First-principles data

compound, symmetry, method, colour CIELAB (L*), colour CIELAB (a*), colour CIELAB (b*), colour CIELAB (C*)
Sc6NS5, C2/m, r2SCAN meta-GGA, 69, 4, 41, 41